Formula, Space group, Case, Theory, Remark, Bond length d of the most stretched Ti–Ti pair at a tensile strain of 15% [Å], Bond length d of the most stretched Ti–Ti pair at a tensile strain of 18% [Å]
TiAl, P4/mmm, "L10 structure, in uniaxial strain normal to (100), lateral lattice held", DFT (r2SCAN), "run without spin, though a magnetic state lies lower at the highest stress", 3.029, 3.074